DFT results

[GGA-PBEsol] Zn7Se5Te2 in R3m: lowest optical phonon frequency at Γ (imaginary shown as negative) = 25.67 cm-1, average lattice thermal conductivity at 300 K = 10.35 W/(m K), basal-plane (⊥ c) lattice thermal conductivity at T = 300 K = 11.00 W/(m K), average lattice thermal conductivity of the isotopically pure crystal at 300 K = 10.74 W/(m K)
[GGA-PBEsol] PtZnSi in F-43m: lowest optical phonon frequency at Γ (imaginary shown as negative) = 192.4 cm-1
[PET-OMat-S (machine-learned potential)] Hf2Co in I4/mcm: lowest optical phonon frequency at Γ (imaginary shown as negative) = 77.67 cm-1
[r²SCAN] W8Hg in I4/mmm, +1.2% strain applied along the [001] axis: lowest optical phonon frequency at Γ (imaginary shown as negative) = 61.20 cm-1
[r2SCAN+D4] chalcopyrite AgGaS2: lowest optical phonon frequency at Γ (imaginary shown as negative) = 32.17 cm-1, mean high-frequency relative permittivity = 6.252, long-wavelength refractive index n∞ averaged over polarisation directions = 2.500 [experiment: electronic permittivity 5.7 (chalcopyrite), refractive index 2.32 (chalcopyrite)]
[r²SCAN] Na2CuSbS4 in I-42m: lowest optical phonon frequency at Γ (imaginary shown as negative) = 72.90 cm-1
[HSE] NbNiSi in Imma: lowest optical phonon frequency at Γ (imaginary shown as negative) = 137.7 cm-1
[GGA-PBEsol] Cu4ZrS4 in I-42m, (110) biaxial strain, ε = -0.8%: lowest optical phonon frequency at Γ (imaginary shown as negative) = 59.45 cm-1, mean high-frequency relative permittivity = 9.309, long-wavelength refractive index n∞ averaged over polarisation directions = 3.051
[Stillinger-Weber (force field)] Hg2Zn3S3Se2 in R3m: lowest optical phonon frequency at Γ (imaginary shown as negative) = 32.17 cm-1
[r²SCAN] Mg2CdZnS4 in P-4m2: lowest optical phonon frequency at Γ (imaginary shown as negative) = 55.48 cm-1, average lattice thermal conductivity at 300 K = 10.06 W/(m K), basal-plane (⊥ c) lattice thermal conductivity at T = 300 K = 11.63 W/(m K), κL,c(300 K) = 6.932 W/(m K), average lattice thermal conductivity of the isotopically pure crystal at 300 K = 10.44 W/(m K)
[GGA-PBEsol] HfZrPb in P4/nmm: lowest optical phonon frequency at Γ (imaginary shown as negative) = 58.03 cm-1
[LDA] GeGa2Te4 in R-3m: lowest optical phonon frequency at Γ (imaginary shown as negative) = -38.57 cm-1